First-principles data

ScCu2GaO4 (P-3m1), (11-20) surface, 6.2 Å film by LDA → IP 4.90 eV
monoclinic SiGe (Cm), (010) face, 3.9 Å film, hydrogen-capped by PBEsol → IP 4.97 eV
monoclinic WMoTe4 (Cm), 2D form, 2 layers by PBE+D3(BJ) (remark: doubtful) → IP 4.62 eV
orthorhombic IrSbTe (Pca21), (100) face, 16.0 Å film by HSE06@PBE → IP 5.16 eV
GeTe, 2D form by r2SCAN → IP 4.33 eV
tetragonal ZrO2, (100) face, 5.4 Å film by PBEsol → IP 4.76 eV
tetragonal CoF2 (P42/mnm), (100) face, 9.2 Å film by PBEsol → IP 5.67 eV
orthorhombic CdMnZnTe3 (Imm2), (010) face, 8.8 Å film by PBEsol → IP 4.73 eV
BN, Sn incorporated on the B sublattice (SnB) in a sheet, under +1.6% of biaxial strain in its plane, 1 in 16 by LDA (remark: doubtful) → IP 5.59 eV
monoclinic In3AlGa2P3As3 (Cm), (010) face, 6.1 Å film by r2SCAN+D3(BJ) → IP 5.44 eV
orthorhombic PdSeS (Pca21), (100) face, 5.8 Å film by WC → IP 5.43 eV
tetragonal CuInTe2 (I-42d), (110) face, 4.4 Å film by PBEsol → IP 4.84 eV
orthorhombic Sn2SSe (Pmn21), (100) face, 4.1 Å film by PBE → IP 4.92 eV
MgBrI, Te incorporated on the I sublattice (TeI) in a sheet, 1 in 12 by HSE06 → IP 6.16 eV
zinc-blende BP (F-43m), (110) surface, 8.0 Å film by HSE06@PBE → IP 6.12 eV
rhombohedral BAlAsSb (R3m), (11-20) face, 7.8 Å film by PBE → IP 4.97 eV
rutile MgF2 (P42/mnm), (001) face, 7.7 Å film by revTPSS → IP 7.81 eV
trigonal Al3P2As (P3m1), (11-20) face, 7.9 Å film by HSE06 → IP 6.08 eV
matlockite-type CaHBr, 2D form, 2 layers by PBEsol+D3(BJ) → IP 6.96 eV
monoclinic Hf3SSe3Te2 (Cm), 2D form, 2 layers by rev-vdW-DF2 (remark: doubtful) → IP 5.13 eV
monoclinic MgBe3O4 (Cm), (010) face, 7.1 Å film by PW91 → IP 5.84 eV
rhombohedral Cd2PI (R3m), (11-20) face, 6.5 Å film by LDA → IP 5.57 eV
monoclinic W2S3Se (Cm), 2D form, 1 layer by r2SCAN+rVV10 (remark: doubtful) → IP 5.96 eV
tetragonal Pb4SnS3Te2 (I4mm), (010) face, 6.2 Å film by PBE → IP 3.88 eV
trigonal LaAgZnAs2 (P3m1), (11-20) face, 6.4 Å film by HSE06@PBE → IP 4.10 eV
HP3-SiS2, (110) face, 13.6 Å film by LDA → IP 6.89 eV
rutile GeO2 (P42/mnm), (100) face, 11.1 Å film by r2SCAN → IP 8.85 eV
rhombohedral In5P3Sb2 (R3m), (11-20) face, 4.3 Å film by PBE → IP 5.13 eV
In2PSb (P3m1), (11-20) surface, 17.8 Å film by PBEsol → IP 4.57 eV
rock-salt ScN (Fm-3m), (001) face, 4.5 Å film by r2SCAN → IP 3.51 eV
AlN, (10-10) face, 13.5 Å film by HSE06@PBE → IP 6.56 eV; vs experiment: AlN (P63mc): ionisation energy = 9.5 eV (air-exposed epitaxial film, unchanged after sputter and anneal, synchrotron ARUPS)
tetragonal NaZnSb (P4/nmm), (100) face, 4.4 Å film by LDA → IP 3.29 eV